Calculated properties

| crystal | space group | system | functional | remark | ionization potential (IP) [eV] |
|---|---|---|---|---|---|
| ordered PbS0.25Se0.25Te0.5 | #12 | (010) surface, 4.4-Å-thick slab | LDA | - | 4.85 |
| TiGeTe4 | Cmc21 | sheet, 2 layers | r2SCAN+D3(BJ) | - | 4.73 |
| RbAgO2 | Cmcm | (100) surface, 4.6 Å film | HISS | - | 5.13 |
| ordered YOBr0.5I0.5 | #99 | freestanding sheet, N = 2 layers | HSE12 | doubtful | 7.00 |